1. rearranged form of bare monoclinic HfO2(001), then modified (O replaced by 2 Cl: 2.8 per nm²), recoil ejection of HfCl from the surface, kick along the outward normal to the group HfCl as a whole with ligands that it shared with its neighbours, which has 5 Hf-O, 1 Hf-Cl and 1 Cl-Hf bonds to the surface and whose Hf lies 3.62 Å below the highest atom, 1.06 nm² cell at 0 K, one trajectory after a recoil of 25.31 eV, the departing fragment being the kicked atoms with any ligands that hung on them, less any that have broken away: r2SCAN molecular dynamics kinetic energy of the departing fragment along the surface normal at t = 244.41 fs 3.24 eV